Calculated properties

1. Y<sub>12</sub>AlSn<sub>3</sub> [P4/mmm, tetragonal], on the lattice of La12AlSn3: DFT-r2SCAN nearest-neighbor distance averaged over all atoms 3.541 Å, mean distance between the yttrium site and the 12 closest atoms 3.559 Å
2. In<sub>3</sub>Te<sub>4</sub> [R-3m, rhombohedral], +3% uniaxial strain along [0001], other dimensions held: r²SCAN+D3(BJ) nearest-neighbor distance averaged over all atoms 2.938 Å, minimum first-shell coordination distance d<sub>min</sub> of In 2.868 Å, maximum distance from In to its first-shell neighbors 3.225 Å
3. InGaO<sub>3</sub> [Cmc2<sub>1</sub>, orthorhombic], +2% biaxial strain in the (010) plane, other dimensions held: HSE06+D3 nearest-neighbor distance averaged over all atoms 1.916 Å, minimum first-shell coordination distance d<sub>min</sub> of In 2.131 Å, maximum distance from In to its first-shell neighbors 2.260 Å
4. A15 Zr<sub>3</sub>Au, +3% biaxial strain in the (111) plane, other dimensions held: DFT-r2SCAN nearest-neighbor distance averaged over all atoms 2.884 Å, minimum first-shell coordination distance d<sub>min</sub> of Au 3.105 Å, maximum distance from Au to its first-shell neighbors 3.180 Å
5. BiTl<sub>2</sub>FeO<sub>6</sub> [P1, triclinic], spins 120° spiral: DFT-PBEsol nearest-neighbor distance averaged over all atoms 2.096 Å
6. LiTaS<sub>3</sub> [Pnma, orthorhombic], +3% biaxial strain in the (010) plane, other dimensions held: DFT-r2SCAN nearest-neighbor distance averaged over all atoms 2.336 Å, minimum first-shell coordination distance d<sub>min</sub> of Li 2.551 Å, maximum distance from Li to its first-shell neighbors 2.565 Å
7. In<sub>2</sub>Al<sub>2</sub>P<sub>3</sub>Sb [R3m, rhombohedral], -3% biaxial strain in the (11-20) plane, other dimensions held: DFT-r2SCAN nearest-neighbor distance averaged over all atoms 2.423 Å, minimum first-shell coordination distance d<sub>min</sub> of P 2.311 Å, maximum distance from P to its first-shell neighbors 2.515 Å
8. ScCoZn [Imma, orthorhombic], +2% biaxial strain in the (100) plane, other dimensions held: DFT-r2SCAN nearest-neighbor distance averaged over all atoms 2.617 Å, minimum first-shell coordination distance d<sub>min</sub> of Co 2.507 Å, maximum distance from Co to its first-shell neighbors 2.982 Å
9. LiAu<sub>5</sub> [P2/m, monoclinic], on the lattice of CuAu5: DFT-PBEsol nearest-neighbor distance averaged over all atoms 2.809 Å, mean distance between the lithium site and the 12 closest atoms 2.829 Å
10. Lu3Bi3Al2N [Fmm2], on the lattice of Lu3Sc3Al2N: DFT-PBEsol nearest-neighbor distance averaged over all atoms 2.457 Å, Bi-site bond distance averaged over the first neighbor shell 2.427 Å
11. Ta<sub>2</sub>Nb<sub>9</sub> [C2/m, monoclinic], +4.5% uniaxial strain along [001], other dimensions held: DFT-r2SCAN nearest-neighbor distance averaged over all atoms 2.858 Å, minimum first-shell coordination distance d<sub>min</sub> of Nb 2.854 Å, maximum distance from Nb to its first-shell neighbors 3.000 Å
12. V<sub>6</sub>Pb<sub>2</sub>O [P-3m1, trigonal], on the lattice of Ti6Pb2O: DFT-PBEsol nearest-neighbor distance averaged over all atoms 2.256 Å, V-site bond distance averaged over the first neighbor shell 2.048 Å
13. MnNiGa2 [P4/mmm], on the lattice of MnPdGa2: DFT-PBEsol nearest-neighbor distance averaged over all atoms 2.602 Å, mean distance between the nickel site and the 12 closest atoms 2.643 Å
14. TaRu<sub>2</sub>In [Fm-3m, cubic], +6.75% shear strain between [110] and [001]: DFT-r2SCAN nearest-neighbor distance averaged over all atoms 2.647 Å, minimum first-shell coordination distance d<sub>min</sub> of Ru 2.640 Å, maximum distance from Ru to its first-shell neighbors 2.843 Å
15. Ca<sub>4</sub>Hf<sub>3</sub>O<sub>10</sub> [I4/mmm, tetragonal], on the lattice of Sr4Hf3O10: DFT-r2SCAN nearest-neighbor distance averaged over all atoms 2.182 Å, Ca-site bond distance averaged over the first neighbor shell 2.867 Å
16. Mg4SiGeO8 [F-43m], +1.5% biaxial strain in the (001) plane, other dimensions held: DFT-HSE06 nearest-neighbor distance averaged over all atoms 1.820 Å, minimum first-shell coordination distance d<sub>min</sub> of Si 1.681 Å, maximum distance from Si to its first-shell neighbors 1.681 Å
17. NaGaBi [C2/m, monoclinic], +3.6% shear strain between [100] and [010]: DFT-r2SCAN (remark: doubtful: the cell may not be fully relaxed) nearest-neighbor distance averaged over all atoms 2.823 Å, minimum first-shell coordination distance d<sub>min</sub> of Bi 2.822 Å, maximum distance from Bi to its first-shell neighbors 3.279 Å
18. AsN<sub>9</sub> [R-3, rhombohedral], on the lattice of SbN9: HSE06+D3 nearest-neighbor distance averaged over all atoms 1.237 Å, mean distance between the arsenic site and the 3 closest atoms 1.913 Å
19. Cu<sub>2</sub>TiSeTe<sub>2</sub> [Cmc2<sub>1</sub>, orthorhombic], -1.5% uniaxial strain along [010], other dimensions held: DFT-r2SCAN nearest-neighbor distance averaged over all atoms 2.455 Å, minimum first-shell coordination distance d<sub>min</sub> of Te 2.621 Å, maximum distance from Te to its first-shell neighbors 2.893 Å
20. SrP<sub>2</sub>PtO<sub>6</sub> [R-3, rhombohedral], on the lattice of SrB2PtO6: DFT-r2SCAN nearest-neighbor distance averaged over all atoms 1.742 Å, mean distance between the phosphorus site and the 3 closest atoms 1.590 Å
21. C<sub>26</sub>H<sub>16</sub>O<sub>2</sub> [P2<sub>1</sub>/c, monoclinic], +3% biaxial strain in the (010) plane, other dimensions held: r²SCAN+D3(BJ) nearest-neighbor distance averaged over all atoms 1.164 Å, minimum first-shell coordination distance d<sub>min</sub> of C 1.077 Å, maximum distance from C to its first-shell neighbors 1.446 Å
22. Mn<sub>2</sub>CrTe<sub>6</sub> [C2/m, monoclinic], on the lattice of V2CrTe6: r²SCAN+rVV10 nearest-neighbor distance averaged over all atoms 2.686 Å, mean distance between the manganese site and the 6 closest atoms 2.693 Å
23. CrNi3S6 [R-3], on the lattice of CrMn3S6: DFT-PBEsol nearest-neighbor distance averaged over all atoms 2.261 Å, mean distance between the nickel site and the 6 closest atoms 2.275 Å
24. Ba2GaSe [Cmcm], +3% shear strain between [100] and [001]: DFT-r2SCAN nearest-neighbor distance averaged over all atoms 3.124 Å, minimum first-shell coordination distance d<sub>min</sub> of Ba 3.250 Å, maximum distance from Ba to its first-shell neighbors 3.555 Å